Calculated properties

We ran MACE-MPA-0 (machine-learned potential) on the strontium hafnium niobium sulfide Sr2HfNbS6 in P4/mmm, No. 123 and found that its lowest optical phonon frequency at Γ (imaginary shown as negative) is -89.91 1/cm.